DFT results

vacancy-containing Ru (101̄4) grain boundary (large-volume Ru site vacant) by LDA (CP2K, on a learned potential's structure, grid ry: 600, mesh ang: 28, transmission mesh ang: 130) -> resistance-area product 0.656 fΩ m²
O adsorbed on monolayer Co on Ir(111) under -4.8% strain by RPA (GPAW, free layers: 2, layers: 4) -> differential O adsorption energy from 1/2 to 1 ML -1.19 eV
substitutional B on Si site 1, coordinated by 2 Ti and 4 Si, on the film side of the interface between Si and amorphous Ti₀.₅₀Si₀.₅₀ (wide sample 4) by r²SCAN (VASP, relaxed) -> energy of segregation from the bulk -1.06 eV, electron SBH shift 0.004 eV, extra volume due to the impurity atom -8.62 Å³
Σ13(510) boundary of W with B occupying interstitial position 1 by r²SCAN (our DFT code, on a learned potential's structure, mesh ang: 28, transmission mesh ang: 130) -> resistance-area product 1.051 fΩ m²